Computed values

layer of atomic F on the Si-terminated tetragonal MoSi2(112) surface, θ_F = 9.7 atoms/nm² by r2SCAN+rVV10 on rescaled rev-vdW-DF2 geometries (remark: the same calculation in rev-vdW-DF2 missed its lab check on pure metals) => mean adsorption energy per F atom (F taken from gaseous HF minus ½ H2, negative if exothermic) -1.37 eV
F-covered Rh(111) surface, θ_F = 5.3 atoms/nm² by BEEF-vdW on rescaled rev-vdW-DF2 geometries (remark: the same calculation in rev-vdW-DF2 missed its lab check on pure metals) => mean adsorption energy per F atom (F taken from gaseous HF minus ½ H2, negative if exothermic) 0.13 eV
Si-terminated NiSi2(111) surface covered by a layer of F atoms, θ_F = 5.9 atoms/nm² by RPBE on rescaled rev-vdW-DF2 geometries (remark: the same calculation in rev-vdW-DF2 missed its lab check on pure metals) => mean adsorption energy per F atom (F taken from gaseous HF minus ½ H2, negative if exothermic) -1.16 eV
vicinal Ir(211) surface covered by a layer of atomic F, θ_F = 5.5 atoms/nm² by BEEF-vdW on rescaled rev-vdW-DF2 geometries (remark: the same calculation in rev-vdW-DF2 missed its lab check on pure metals) => mean adsorption energy per F atom (F taken from gaseous HF minus ½ H2, negative if exothermic) -0.15 eV